Crystal & Symmetry & measured & Method & ΔH$_f$ [eV per atom] \\
\hline
Al$_4$CaO$_7$ & No. 15 & formation enthalpy -3999 kJ/mol, or -3.454 eV/atom (grossite, 298 K) & PBEsol & -3.08 \\